Computed values

At the HSE06 hybrid DFT level, tetragonal Au4Ag4Ge (I4/mmm) (fixed Au4Ag4Sn cell) shows a DOS within ~0.2 eV of EF of 0.248 states/eV per atom.
According to r2SCAN meta-GGA, trigonal Ni2CoAl3 (P3m1) has a DOS within ~0.2 eV of EF of 0.603 states/eV per atom, a spin polarisation of the electronic states near the Fermi level of -33.88 %, a GH of 67.97 GPa, a Hill Young's modulus EH of 175.5 GPa, an elastic stiffness c11 of 223.1 GPa and an elastic stiffness c12 of 104.3 GPa.
At the DFT (PBEsol) level, trigonal In3PAs2 (P-3m1) (remark: doubtful) shows a DOS within ~0.2 eV of EF of 0.483 states/eV per atom.
According to HSE06 hybrid DFT, monoclinic TiMo2Si3Ge3 (C2) (+1.2% [010] uniaxial strain) has a DOS within ~0.2 eV of EF of 0.169 states/eV per atom.